Formula  Symmetry  Case  Theory  Result
WTiB2  Amm2  neutral W-on-Ti antisite defect (W_Ti), 28-atom cell  HSE06 hybrid DFT  density of states within about 0.4 eV of the Fermi energy 0.218 states/eV per atom
Ni5FeAs  P4/mmm  -  DFT (PBEsol)  density of states within about 0.4 eV of the Fermi energy 0.689 states/eV per atom; electron spin polarization in an energy window around E_F -36.73 %; largest atomic spin magnetic moment 2.994 Bohr magnetons; MCA energy (positive for easy-axis anisotropy) -0.015 meV atom⁻¹; magnetocrystalline anisotropy energy density (positive for an easy axis) -0.205 MJ/m³; M_orb for the most magnetic atomic species 0.054 Bohr magnetons
BiLa2O2  I4/mmm  substitutional Hf impurity at the Bi site (Hf_Bi), 11.1% Hf  optB86b-vdW  density of states within about 0.4 eV of the Fermi energy 0.308 states/eV per atom
NiCoFe6  P4/mmm  -  r2SCAN meta-GGA  density of states within about 0.4 eV of the Fermi energy 0.456 states/eV per atom; electron spin polarization in an energy window around E_F -40.19 %; largest atomic spin magnetic moment 2.973 Bohr magnetons; M_orb for the most magnetic atomic species 0.048 Bohr magnetons; energy of mixing ΔE_mix (reference states: Fe3Co and Fe3Ni, both in space group Fm-3m) -11.12 meV atom⁻¹
indium monotelluride  Fm-3m  substitutional Ca impurity at the In site (Ca_In), 1 in 16  DFT (PBEsol)  density of states within about 0.4 eV of the Fermi energy 0.427 states/eV per atom
Al4Ni2HfY  Amm2  neutral vacant Y site (Va_Y), 32-atom cell  DFT (PBEsol)  density of states within about 0.4 eV of the Fermi energy 0.471 states/eV per atom
Bi3Se4  R-3m  Mg substituting for Bi (site 1 of 2), 1 in 12  optB88-vdW  density of states within about 0.4 eV of the Fermi energy 0.368 states/eV per atom
Ga4Zn3Ba  P4/mmm  substitutional Pb impurity at the Ga site (Pb_Ga), 1 in 16  r2SCAN+SOC  density of states within about 0.4 eV of the Fermi energy 0.336 states/eV per atom
Cr6LaS8  R-3  substitutional P impurity at the S site (P_S) (3-fold site), 1 in 16  r2SCAN meta-GGA  density of states within about 0.4 eV of the Fermi energy 0.389 states/eV per atom
Ge9C  Cm  neutral vacant Ge site (Va_Ge) (site 4 of 5), 30-atom cell  r2SCAN meta-GGA  density of states within about 0.4 eV of the Fermi energy 0.208 states/eV per atom
Ga2Y2Mg  P4/mbm  neutral vacant Mg site (Va_Mg), 30-atom cell  HISS  density of states within about 0.4 eV of the Fermi energy 0.555 states/eV per atom
Sr2Pd3Ge  R-3m  -  r2SCAN meta-GGA  density of states within about 0.4 eV of the Fermi energy 0.406 states/eV per atom